DFT results

PET-OMat-S (machine-learned potential) predicts that Y2CoFeCSi2 [Cm] has a bulk modulus of 127 GPa.

SevenNet-0 (machine-learned potential) gives Sr3Si2O7 [I4/mmm, No. 139] a bulk modulus of 140 GPa.